DFT results

Within PBEsol+DMFT, a Sn4CuCo2(10-11) slab [R-3m, no. 166] (film thickness 3.5 Å) is found to have a max. long-lived d moment (PM state) of 0.343 μB, a largest instantaneous d-shell magnetic moment of 1.420 μB and a quasiparticle mass enhancement of 1.418.